First-principles data

crystal  case  theory  remark  excess normal force per unit width per face along the 5.08 Å cell edge (positive in tension) [N/m]  half the slab's total excess 2D stress perpendicular to the 5.08 Å lattice vector (tensile positive) [N/m]  abs. excess shear stress (per face, along the 5.08 Å cell axis) [N/m]
isolated slab with 8 metal-atom layers built from bulk Fm-3m ZrO₂ in the (110) orientation  bare  r²SCAN+rVV10  not checked against measurements; the film left that phase as it relaxed, and what it became depends on the search  -9.65  6.84  0.06
a free-standing (100) film of 8 cation layers cut from tetragonal (P42/nmc) HfO2  indexed on a 3.6 × 3.6 × 5.2 Å cell, at -1.5% biaxial strain, bare  r²SCAN+rVV10  not checked against measurements; the film left that phase as it relaxed, and what it became depends on the search  -7.86  10.93  0.04